DFT results

We ran r2SCAN+rVV10 on an m-Hf$_{0.5}$Zr$_{0.5}$O$_{2}$ (111) slab in vacuum (P21/c, 5 cation layers) (Hf and Zr in alternate planes, with 2 H2O taken up on each face per 49 Å² cell) (remark: not checked against measurements) and found that its E − E$_{ref}$ (ref.: bulk monoclinic P21/c with isolated H$_{2}$O at 0 K) is 150.8 meV per cation.

When an m-ZrO$_{2}$ (-111) slab in vacuum (P21/c, 5 cation layers) (with 3 H2O taken up on each face per 44 Å² cell) is calculated with r2SCAN on r2SCAN+rVV10 geometries (remark: not checked against measurements), the E − E$_{ref}$ (ref.: bulk monoclinic P21/c with isolated H$_{2}$O at 0 K) is -38.8 meV per cation.

We ran r2SCAN on r2SCAN+rVV10 geometries on a free-standing HfO$_{2}$ slab (parent phase: polar orthorhombic Pca21, orientation: (010), cation layers: 2) (polar axis c, with 2 H2O taken up on each face per 26 Å² cell) (remark: not checked against measurements) and found that its E − E$_{ref}$ (ref.: bulk monoclinic P21/c with isolated H$_{2}$O at 0 K) is -47.2 meV per cation and its E$_{rel}$ of the parent crystal (reference: bulk monoclinic P21/c) is 61.7 meV per cation.